| Compound | Space group | System | Theory | Result |
|---|---|---|---|---|
| Ga$_{6}$AsSb$_{5}$ | #8 | +1.5% [001]/[010] shear strain | DFT (r2SCAN) | average distance from each atom to its closest neighbor 2.589 Å; minimum first-shell distance around As 2.489 Å; longest As bond length in the first coordination shell 2.543 Å |
| GeSSe | - | sheet, same cell size and shape as SnSSe | DFT-PBE | average distance from each atom to its closest neighbor 2.577 Å; thickness between the outermost atoms 2.778 Å; mean bond length between the Ge site and its 6 nearest neighbours 2.590 Å |
| TaS$_{2}$ | - | sheet | DFT-PBEsol | average distance from each atom to its closest neighbor 2.458 Å; thickness between the outermost atoms 3.066 Å; unit cell dimension a 3.330 Å; cell length b 5.762 Å; mean bond length between the Ta site and its 8 nearest neighbours 2.676 Å |
| YNbO4 | Pnna | on the lattice of BiNbO4 | DFT-PBEsol | average distance from each atom to its closest neighbor 1.957 Å; mean bond length between the Y site and its 4 nearest neighbours 2.216 Å |